Computed values

Crystal & Symmetry & System & Theory & Average distance from each atom to its closest neighbor [angstrom] & ⟨d$_{NN}$⟩ (Pd site, 12-fold coordination) [angstrom] \\
\hline
Mn$_3$Pd$_{11}$ & #12 & on the lattice of Mn3Au11 & DFT (PBEsol) & 2.827 & 2.849 \\